First-principles data

Crystal; System; Method; Remark; Acid ionization constant (pK_a) at 25 °C
dissociation of [In(SO₄)(H₂O)₅]⁺ into [In(SO₄)(OH)(H₂O)₄] and H⁺ in aqueous solution; ligand, in any protonation state: sulfate; ωB97M-V/C-PCM//B3LYP-D4 with no outer waters and a literature proton hydration energy; the same calculation in ωB97M-V/SMD missed its lab check; -4.8